compound & space group & case & theory & remark & result \\
\hline
ordered PbSe0.75Te0.25 & Cmmm & Bi-on-Te substitution (BiTe), 1 out of 4 & r²SCAN & - & lattice constant a 8.864 Å; lattice constant b 12.56 Å; lattice constant c 4.411 Å; mean distance from the doped site to its 6 nearest neighbours 3.170 Å; change in volume per atom -0.306 % \\
Al6AuBa & P4/mmm & neutral Ba-on-Al antisite defect (BaAl) (5-fold site), 32-atom simulation cell & GGA-PBEsol & - & density of states within about 0.4 eV of the Fermi level 0.320 states/eV per atom \\
AgPd3 & P63/mmc & (0001) surface plane, 9.1 Å slab & SOGGA & - & density of states within about 0.2 eV of the Fermi level 1.278 states/eV per atom \\
AlMoW2 & P42/mmc & In-on-Al substitution (InAl), 1 out of 8 & EV93 & - & density of states within about 0.4 eV of the Fermi level 0.411 states/eV per atom \\
FrMnF3 & Pm-3m & - & GGA-PBEsol & - & computed widest gap near the Fermi level 3.029 eV; computed gap between filled and empty levels 3.029 eV \\
CoZrScGe2 & C2/m & neutral interstitial Zr (Zr_i), 30-atom simulation cell & r²SCAN & - & density of states within about 0.4 eV of the Fermi level 0.529 states/eV per atom \\
ordered In0.375Ga0.625Se0.5S0.5 & P1 & P-on-S substitution (PS) (site 2 of 4), 1 out of 8 & rVV10 & doubtful: the moment doesn't fit the electron count, so bands are partly filled on this k-mesh & net spin moment of the cell 0.555 μB; largest spin moment on one atom 0.079 μB \\
ordered As2Sb2Te0.5Se2.5 & P2/m & - & r²SCAN+rVV10 & - & volume 26.0 Å³/atom \\
Cd7S4Se3 & R3 & As substituting for S (site 1 of 2), 1 in 8 & r²SCAN & doubtful & net spin moment of the cell 1 μB; largest spin moment on one atom 0.174 μB \\
CoCaTeO5 & C2/c & (110) surface plane, 10.1 Å slab & GGA-PBEsol & - & surface energy 0.71 J/m2 \\
LiSbF6 & R-3 & - & PBEsol+SOC & - & computed widest gap near the Fermi level 5.228 eV; computed gap between filled and empty levels 5.228 eV \\
ZrBi2CaO6 & R3 & neutral Bi vacancy defect (VBi) (site 1 of 2), 30-atom simulation cell & r²SCAN+rVV10 & - & computed gap between filled and empty levels 0.210 eV \\
CaLi2Br4 & C2/m & - & GGA-PBEsol & - & bulk modulus 12 GPa \\
ordered YAs0.75Sb0.25 & Cmmm & - & r²SCAN & - & density of states within about 0.4 eV of the Fermi level 0.101 states/eV per atom \\
GaPt2Zr2 & C2/c & (010) surface plane, 5.6 Å slab & r²SCAN+SOC & doubtful: it includes the strain energy of another functional's geometry & surface energy 1.76 J/m2 \\
ordered Ga0.25Al0.75P0.5As0.5 & Amm2 & Sn-on-As substitution (SnAs), 1 out of 8 & r²SCAN & - & lattice constant a 3.926 Å; lattice constant b 7.907 Å; lattice constant c 11.33 Å; mean distance from the doped site to its 4 nearest neighbours 2.599 Å; change in volume per atom 1.717 % \\